## amorphous Si3N4 with 4.3 NH2 and 4.3 NH per nm², reaction C2H5S2* + H* → ethanedithiol at a full inhibitor layer of 1,2-ethanedithiol (bound by ethanedithiol + NH2* → C2H5S2* + NH3; 3.4 per nm²), 1.16 nm² cell
HSE06-D3(BJ)//r²SCAN+rVV10 results
remark: r2SCAN+rVV10 missed its lab check on layers' densities and losses; a lower path may exist; its edge-sharing tetrahedra may be unusually reactive; one patch of a glass that a learned potential made; the products lie above the transition state; the reference surface relaxed to a lower form; the slab has a lower form
energy barrier: 2.48 eV

## RhSi (space group Pnma), Si vacancy
RPBE + dilute-defect thermodynamics results
remark: not checked against measurements
effective defect formation energy in the stoichiometric compound at low temperature: 1.95 eV